| Crystal | Symmetry | Method | Remark | Energy of mixing from Rb2InBiCl6 and Rb2InBiBr6 in the R3 structure [meV/atom] |
|---|---|---|---|---|
| Rb2InBiBrCl5 | P1 | SOGGA11-X | doubtful: it includes the strain energy of another functional's geometry | -1.669 |